First-principles data

Q: What does SevenNet-l3i5 (machine-learned potential) give for Lu6AlGaO12 (lutetium aluminum gallium oxide) in R-3?
A: The elastic Debye temperature is 409.2 K.